Simulation summary

According to RPBE, W at the Σ9 symmetric tilt GB in fcc Ir with boundary plane (114) and tilt axis [1-10] (0.8 solute atoms/nm²) (remark: the same calculation in r2SCAN missed its lab check; a lower structure may exist) has a segregation energy from its most stable site in bulk Ir (negative if bound) (most stable site) of -0.35 eV.